compound	symmetry	method	result
C9H10N2O5	No. 2	r2SCAN+rVV10	effective mass of holes at an angle of 3° to [11−1] 2.8 m_0; hole eff. mass (25° from bc-plane normal) 4.9 m_0; effective mass of holes at an angle of 18° to [111] 22 m_0
SrBeTh2N4 (strontium beryllium thorium nitride)	No. 63	r2SCAN	effective mass of holes in the a direction 0.78 m_0; hole mass along the b-axis 1.5 m_0; mh* along c 5.8 m_0
Bi3O3(PO4)	C2/m	r2SCAN	hole mass along the b-axis 2.3 m_0; hole mass 5° off the a-axis 4.3 m_0; hole effective mass at 5 degrees from the direction perpendicular to the ab plane 27 m_0
C6H4O4N2·2H2O	No. 2	r2SCAN+rVV10	effective mass of holes at an angle of 4° to [111] 3.5 m_0; effective mass of holes at an angle of 13° to [01−1] 8.2 m_0; [1−10] hole mass 49 m_0
SnK2Cl2F4	No. 139	r2SCAN	m* of holes parallel to the (001) plane 20 m_0; mh* along c 5.8 m_0
NaTlAg2Te2 (sodium thallium silver telluride)	No. 164	r2SCAN+rVV10	m* of holes parallel to the (001) plane 0.34 m_0; mh* along c 8.9 m_0
aluminium selenite (Al2(SeO3)3)	No. 176	r2SCAN	m* of holes parallel to the (001) plane 8.1 m_0; mh* along c 19 m_0
KSrFeBr5 (potassium strontium iron bromide)	No. 15	r2SCAN+U+rVV10	hole mass along the b-axis 16 m_0; valence-band hole effective mass at an angle of 5° to c 18 m_0
CsK3Cu2As2	Pm	r2SCAN+rVV10	hole mass 5° off the a-axis 3.1 m_0; hole mass along the b-axis 3.4 m_0; hole effective mass at 5 degrees from the direction perpendicular to the ab plane 17 m_0
K3Mn2SnBr9 (potassium manganese tin bromide)	No. 164	r2SCAN+U+rVV10	m* of holes parallel to the (001) plane 0.93 m_0; mh* along c 6.3 m_0
K2NaScCl6 (potassium sodium scandium chloride)	No. 14	r2SCAN+rVV10	hole eff. mass (18° from bc-plane normal) 13 m_0; valence-band hole effective mass at an angle of 18° to c 16 m_0; hole mass along the b-axis 19 m_0
Na5AsS4Cl2	No. 38	r2SCAN+rVV10	hole mass along the b-axis 0.85 m_0; mh* along c 2.5 m_0; effective mass of holes in the a direction 26 m_0
BaMgBiH (barium magnesium bismuth hydride)	No. 156	r2SCAN+rVV10	m* of holes parallel to the (001) plane 0.53 m_0; mh* along c 2.3 m_0
HgBiOS	No. 5	r2SCAN	hole mass along the b-axis 0.63 m_0; effective mass of holes at an angle of 29° to [101] 5.5 m_0; effective mass of holes at an angle of 11° to [10−1] 8.0 m_0
Ba2Cu2Cd2S5 (barium copper cadmium sulfide)	No. 12	r2SCAN	hole effective mass at 6 degrees from the direction perpendicular to the ab plane 0.53 m_0; hole mass along the b-axis 1.1 m_0; hole mass 6° off the a-axis 5.2 m_0
SrYCuSeS2	Cmcm	r2SCAN	effective mass of holes in the a direction 0.53 m_0; mh* along c 1.1 m_0; hole mass along the b-axis 5.2 m_0
copper chromium diselenide (CuCrSe2)	No. 160	r2SCAN	m* of holes parallel to the (001) plane 0.95 m_0; mh* along c 0.74 m_0
ZnFe2Cl8 (zinc iron chloride)	No. 12	r2SCAN+U+rVV10	hole mass along the b-axis 2.5 m_0; effective hole mass mh along the reciprocal axis a* 3.8 m_0; mh* along c 12 m_0
PbRbBr2Cl	No. 140	r2SCAN+rVV10	m* of holes parallel to the (001) plane 0.30 m_0; mh* along c 0.28 m_0
LuCrO3	Pnma	r2SCAN+U	effective mass of holes in the a direction 4.0 m_0; hole mass along the b-axis 4.2 m_0; mh* along c 4.4 m_0
KGdFeO3 (potassium gadolinium iron oxide)	No. 63	r2SCAN+U	mh* along c 3.1 m_0; effective mass of holes in the a direction 12 m_0; hole mass along the b-axis 13 m_0
TbInO3	P63cm	r2SCAN	m* of holes parallel to the (001) plane 3.9 m_0; mh* along c 1.6 m_0
Bi2WO6	C2/m	r2SCAN	hole mass along the b-axis 1.1 m_0; hole effective mass at 35 degrees from the direction perpendicular to the ab plane 10 m_0; hole mass 35° off the a-axis 21 m_0
NaSbBr2F4	P42/m	r2SCAN	m* of holes parallel to the (001) plane 2.7 m_0